Calculated properties

Compound & System & Functional & Remark & Result \\
\hline
cluster of 2 Pt atoms on Si(111) with each top Si atom bonded to one CH$_3$ & lowest form found, unreacted with the surface & DFT-PBEsol & the same calculation in r2SCAN+rVV10 missed its lab check; rests on an intact structure that is metastable against reacting with the surface & energy per atom above the bulk-metal reference 3.76 eV \\
palladium cluster (n = 3) on a bare TiN(111) substrate with an titanium-terminated surface & lowest form found, unreacted with the surface & RPBE & the same calculation in r2SCAN+rVV10 missed its lab check; the slab's magnetism may be an artefact; this method wrongly makes the bulk metal magnetic & energy per atom above the bulk-metal reference -0.97 eV \\
Mo_4 cluster on 1L-MoTe$_2$ & lowest form found, unreacted with the surface & r²SCAN+rVV10 & this method missed its lab check & energy per atom above the bulk-metal reference 3.25 eV; E$_b$ = (E$_{slab}$ + n E$_{atom}$ − E$_{cluster}$/slab)/n 2.73 eV \\
3-atom Rh cluster on bare Si0.5Ge0.5(100), with buckled dimers (p(2×2)) & lowest form found, including any reaction with the surface & r²SCAN+rVV10 & this method missed its lab check; may include a change of the surface itself; an atom lies within the surface; it reacts with the surface, and a lower structure may well be missing & energy per atom above the bulk-metal reference -0.19 eV; E$_b$ = (E$_{slab}$ + n E$_{atom}$ − E$_{cluster}$/slab)/n 5.98 eV \\